Computed values

## gaseous Al(vinyl), name: vinylaluminium
PBE0-D3(BJ)//ωB97X-D3(BJ) results
remark: not checked against measurements; more diffuse functions might bind the anion more; the ion is at best metastable
adiabatic electron affinity: 0.28 eV
anion vertical detachment energy: 0.31 eV

## gaseous Bi(NH2)3, name: triamidobismuth
r2SCAN-D4//ωB97X-D3(BJ) results
remark: not checked against measurements; the ion is at best metastable; a dipole-bound anion wouldn't show in this basis
adiabatic electron affinity: 0.09 eV

## gaseous Mo(iPr)F4, name: tetrafluoro(isopropyl)molybdenum
ωB97M-V//ωB97X-D3(BJ) results
remark: not checked against measurements
adiabatic electron affinity: 2.76 eV

## gaseous TiCl(OtBu), name: (tert-butoxo)chlorotitanium
ωB97M-V//ωB97X-D3(BJ) results
remark: not checked against measurements
adiabatic electron affinity: 0.99 eV